[r2SCAN+SOC] Hf5Si3 (space group P6_3/mcm), r2SCAN-relaxed structure: average Fermi velocity = 4.10 ×10⁵ m/s
[PBEsol] Ga (space group Cmcm), r2SCAN-relaxed structure, a < c < b (remark: the lattice has imaginary phonons at 295 K in one or more functionals): average Fermi velocity = 15.9 ×10⁵ m/s
[r²SCAN] InCa2 (space group Pnma), r²SCAN geometry, b < a < c setting: average Fermi velocity = 3.06 ×10⁵ m/s
[PBEsol] La2Pd2Pb (space group P4/mbm), r2SCAN structure: average Fermi velocity = 4.87 ×10⁵ m/s
[r²SCAN] RhScSi (space group Pnma), r²SCAN geometry, b < a < c setting: average Fermi velocity = 3.69 ×10⁵ m/s
[r2SCAN+SOC] PdAl (space group P213), r2SCAN structure: average Fermi velocity = 6.58 ×10⁵ m/s
[PBEsol] Ag2Y (space group I4/mmm), r2SCAN-relaxed structure: average Fermi velocity = 6.66 ×10⁵ m/s
[PBEsol] IrLaSi (space group P2_13), r2SCAN-relaxed structure: average Fermi velocity = 4.01 ×10⁵ m/s
[r2SCAN+SOC] V3GeC (space group Cmcm), r2SCAN-relaxed structure, a < c < b: average Fermi velocity = 2.93 ×10⁵ m/s
[LAK] Ir4Si5 (space group P2_1/m), r²SCAN geometry, b < a < c setting: average Fermi velocity = 7.49 ×10⁵ m/s
[LAK] NiAs-type ScTe, r2SCAN-relaxed structure (remark: without dispersion, so weakly bound layers or chains may lie too far apart): average Fermi velocity = 4.06 ×10⁵ m/s
[r2SCAN+SOC] AlNiLu (space group P-62m), r2SCAN-relaxed structure: average Fermi velocity = 4.63 ×10⁵ m/s
[PBEsol] Y2Rh3Sn5 (space group Cmc21), r2SCAN structure, axes a < c < b: average Fermi velocity = 4.43 ×10⁵ m/s
[r²SCAN] In9Pt13 (space group C2/m), r2SCAN-optimized geometry with lattice parameters b < c < a: average Fermi velocity = 5.33 ×10⁵ m/s
[PBEsol] SnCa (space group Cmcm), r2SCAN cell and atomic positions, with b > a > c: average Fermi velocity = 4.99 ×10⁵ m/s
[r²SCAN] AgPt5P (space group P4/mmm), r2SCAN-relaxed structure (remark: the lattice has imaginary phonons at 295 K in one or more functionals): average Fermi velocity = 5.56 ×10⁵ m/s
[HSE06] Sn4As3 (space group R-3m), r2SCAN-relaxed structure (remark: without dispersion, so weakly bound layers or chains may lie too far apart): average Fermi velocity = 10.1 ×10⁵ m/s
[PBEsol] LaNi9Si2 (space group I41/amd), r2SCAN structure: average Fermi velocity = 2.84 ×10⁵ m/s
[r2SCAN+SOC] Nb2Te3 (space group C2/m), r2SCAN-optimized geometry with lattice parameters b < c < a (remark: without dispersion, so weakly bound layers or chains may lie too far apart): average Fermi velocity = 2.10 ×10⁵ m/s
[HSE06] Au4Ca5 (space group P2_1/c), r2SCAN cell and atomic positions, with b > a > c: average Fermi velocity = 5.18 ×10⁵ m/s
[r²SCAN] antiperovskite TlSc3C, r2SCAN-relaxed structure (remark: its Fermi surface is small, so slight doping could change this greatly): average Fermi velocity = 2.16 ×10⁵ m/s
[r²SCAN] PtCaGe (space group Pnma), r²SCAN geometry, b < a < c setting: average Fermi velocity = 5.95 ×10⁵ m/s
[r²SCAN] InAgLi2 (space group F-43m), r2SCAN-relaxed structure: average Fermi velocity = 11.3 ×10⁵ m/s
[r2SCAN+SOC] D8m W5Si3, r2SCAN-relaxed structure: average Fermi velocity = 3.79 ×10⁵ m/s
[LAK] skutterudite-type NiP3, r2SCAN-relaxed structure: average Fermi velocity = 3.04 ×10⁵ m/s
[LAK] NiMoP8 (space group P-31c), r2SCAN-relaxed structure: average Fermi velocity = 3.40 ×10⁵ m/s
[r²SCAN] RuHfSb (space group F-43m), r2SCAN-relaxed structure: average Fermi velocity = 3.69 ×10⁵ m/s
[r2SCAN+SOC] PdScSi (space group Pnma), r²SCAN geometry, b < a < c setting: average Fermi velocity = 3.52 ×10⁵ m/s
[HSE06] D022 Pd3Ta, r2SCAN-relaxed structure: average Fermi velocity = 7.44 ×10⁵ m/s
[r²SCAN] Pt2YSi (space group Pnma), r²SCAN geometry, cell setting with c < b < a: average Fermi velocity = 4.01 ×10⁵ m/s
[r²SCAN] Pd4Nb5As4 (space group I4/m), r2SCAN-relaxed structure: average Fermi velocity = 3.12 ×10⁵ m/s
[r²SCAN] BiBa2Sb2 (space group Immm), crystal structure from r²SCAN, cell edges a, b, c in order of increasing length (remark: without dispersion, so weakly bound layers or chains may lie too far apart): average Fermi velocity = 7.60 ×10⁵ m/s